Simulation summary

H2O adsorbed on a full inhibitor layer of bis(dimethylamino)dimethylsilane (bound by SiMe2(NMe2)2 + H* → SiC4H12N* + C2H7N; 2.1 per nm²) on OH-terminated amorphous SiO2 (4.1 OH nm⁻²) (surface cell area 1.45 nm², p = 10 Pa) was studied in transition-state theory on rev-vdW-DF2//r²SCAN+rVV10 (remark: r2SCAN+rVV10 missed its lab check on layers' densities and losses; one patch of a glass that a learned potential made; the slab has a lower form), where its log10(equilibrium coverage) of the molecularly adsorbed species at 250 °C, as a fraction of sites and with reactions neglected equals -6.9.

(cyclopentadienyl)tris(dimethylamido)hafnium adsorbed on a full inhibitor layer of thiophene (bound by thiophene → C4H4S*; 2.5 per nm²) on clean Ru(0001) surface (surface cell area 1.57 nm², p = 10 Pa) was studied in transition-state theory on rev-vdW-DF2//r²SCAN+rVV10 (remark: not checked against measurements; with estimated vibrations), where its log10(equilibrium coverage) of the molecularly adsorbed species at 250 °C, as a fraction of sites and with reactions neglected equals -8.1.

Within transition-state theory on HSE06-D3(BJ)//r²SCAN+rVV10, (benzene)(1,3-cyclohexadiene)ruthenium adsorbed on a full inhibitor layer of acetic acid (bound by AcOH + NH2* → C2H3O2* + NH3; 4.3 per nm²), less one molecule per cell, on a-Si3N4 surface bearing 4.3 NH2 groups and 4.3 NH groups per nm² (surface cell area 1.16 nm², p = 10 Pa) (remark: not checked against measurements; one patch of a glass that a learned potential made; the slab has a lower form; with estimated vibrations) is found to have a log10(equilibrium coverage) of the molecularly adsorbed species at 250 °C, as a fraction of sites and with reactions neglected of -6.7.

Within transition-state theory on r²SCAN+rVV10, dimethylbis(methylcyclopentadienyl)hafnium adsorbed on a full inhibitor layer of aniline (bound by aniline → C6H6N* + ½ H2; 2.0 per nm²) on bare W(110) (1.48 nm² cell, gas at 10 Pa) (remark: not checked against measurements; with estimated vibrations) is found to have a log10(equilibrium coverage) of the molecularly adsorbed species at 250 °C, as a fraction of sites and with reactions neglected of -4.5.